DFT results

crystal; case; method; remark; relative energy (on-surface oxygen taken as zero) [eV]
interstitially dissolved oxygen just under the stepped (10-15) face of ruthenium; 5 O* per cell, areal density 4.9 nm⁻², weakest-binding one moved to its minimum-energy site in the first 2.15 Å under the surface, other O* staying adsorbed; rev-vdW-DF2; this method missed its lab check on pure metals; 2.12